Computed values

[r2SCAN] BeN2Ti4 in Cmcm: electron-phonon resistivity at 300 K = 32.3 μΩ·cm
[r2SCAN] Zr4AlN2 in Cmcm: electron-phonon resistivity at 300 K = 37.9 μΩ·cm
[r2SCAN] Zr5TaC6 in C2/m: electron-phonon resistivity at 300 K = 17.5 μΩ·cm
[r2SCAN] LiMg3Pb2 in Pn-3m: electron-phonon resistivity at 300 K = 35.7 μΩ·cm